monoclinic TiWNi$_{2}$Si$_{2}$(010) in P2$_{1}$/m (9.0 Å thick film) was studied in GAM (remark: doubtful: it includes the strain energy of another functional's geometry), where its surface energy equals 3.3 J/m².
monoclinic Ni$_{3}$Cu(010) in C2/m (7.4 Å thick film) was studied in PET-OMat-S (machine-learned potential), where its surface energy equals 2.3 J/m².
rhombohedral Mg$_{4}$Au$_{2}$In(10$\bar{1}$1) in R$\bar{3}$m (11.9 Å thick film) was studied in hybrid DFT (HSE06) (remark: doubtful: it includes the strain energy of another functional's geometry), where its surface energy equals 0.8 J/m².
hexagonal Mg$_{2}$Ga(0001) in P6$_{3}$/mmc (7.2 Å thick film) was studied in vdW-DF2, where its surface energy equals 0.5 J/m².
Within hybrid DFT (HSE06), tetragonal SrAg$_{2}$GeSi(100) in I4mm (8.7 Å thick film) (remark: doubtful: it includes the strain energy of another functional's geometry) is found to have a surface energy of 0.9 J/m².
L12 PtNi$_{3}$(311) in Pm$\bar{3}$m (5.4 Å thick film) was studied in DFT (r2SCAN), where its surface energy equals 2.3 J/m².
hexagonal BaRh$_{2}$In(10$\bar{1}$0) in P6$_{3}$/mmc (4.0 Å thick film) was studied in optB88-vdW (remark: doubtful: it includes the strain energy of another functional's geometry), where its surface energy equals 1.3 J/m².
Within BEEF-vdW, the (10-11) surface of Pt4Cu in R-3m (9.4 Å film) (remark: doubtful: it includes the strain energy of another functional's geometry) is found to have a surface energy of 1.8 J/m².
Within hybrid DFT (HSE06), trigonal Sr$_{2}$Ni$_{3}$(10$\bar{1}$0) in P$\bar{3}$m1 (14.0 Å thick film) (remark: doubtful: it includes the strain energy of another functional's geometry) is found to have a surface energy of 1.0 J/m².
Within SCAN+rVV10, orthorhombic ErCrO$_{3}$(100) in Pnma (5.5 Å thick film) (remark: doubtful: it includes the strain energy of another functional's geometry) is found to have a surface energy of 2.0 J/m².
Within SOGGA, the (110) surface of Ti3Cu in P4/mmm (4.0 Å film) (remark: doubtful: it includes the strain energy of another functional's geometry) is found to have a surface energy of 2.0 J/m².
Within DFT-LDA, monoclinic Sc$_{2}$MnFeCGe$_{2}$(010) in Cm (7.3 Å thick film) (remark: doubtful: it includes the strain energy of another functional's geometry) is found to have a surface energy of 2.5 J/m².
Within hybrid DFT (HSE06), orthorhombic YLuS$_{3}$(110) in Cmcm (7.1 Å thick film) is found to have a surface energy of 0.9 J/m².
Within DFT (r2SCAN), tetragonal Ta$_{2}$Mn(001) in I4/mmm (4.8 Å thick film) is found to have a surface energy of 3.3 J/m².
Within DFT (PBEsol), the (0001) surface of ScAl2Si2 in P-3m1 (18.5 Å film) is found to have a surface energy of 1.1 J/m².
Within DFT (PBEsol), the (11-20) surface of In3GaAs4 in P3m1 (10.5 Å film) is found to have a surface energy of 0.5 J/m².